| crystal | space group | system | method | calculated minimum direct band gap [eV] | lab value |
|---|---|---|---|---|---|
| trigonal PbSiCl6 | #149 | sheared by +2.25% between the [11-20] and [0001] axes | GW (G0W0 from PBE) | 5.574 | - |
| tetragonal BTO | - | -2.4% equibiaxial strain in (110) | GW (G0W0 from PBEsol) | 3.693 | unstrained BaTiO3 (tetragonal, P4mm): smallest direct gap = 3.05 eV (single crystal, 298 K, from k^2 extrapolation, optical absorption edge) |
| Ag3AsO3 | R3c | - | HSE06@PBE | 3.270 | - |
| KScZr2O6 | P4/mmm | - | r2SCAN | 2.343 | - |
| GaAlBN3 | P3m1 | - | PBEsol | 3.304 | - |
| tetragonal SnMgS2 | #99 | pressurized to 2 GPa | LDA | 0.902 | - |
| cubic Mg4HfN4 | #215 | - | TPSS | 2.668 | - |
| wurtzite SiGe | P63mc | - | PBEsol | 0.388 | - |